Computed values

Crystal	Symmetry	Case	Functional	Remark	Result
FePtNi$_{6}$	No. 123	applied [110]–[001] shear of +2.4%	EAM (force field)	-	E$_{strained}$ − E$_{unstrained}$ 2.338 meV per atom; σ$_{shear}$ 2.786 GPa
NbWSn2Te8	P3m1	at 6 GPa	PBE	-	calculated electronic band gap 0.0 eV
TiSnSe$_{4}$	No. 119	-	PBEsol	doubtful: the gap is so narrow that the bands may be crossed or inverted	calculated minimum direct band gap 0.076 eV
Nb$_{2}$CN	No. 6	-1% (100) biaxial strain	PBEsol	-	N(E) within ~0.4 eV of E$_{F}$ 0.384 states/eV per atom; E$_{strained}$ − E$_{unstrained}$ 3.934 meV per atom; mean in-plane stress (negative in compression) -6.062 GPa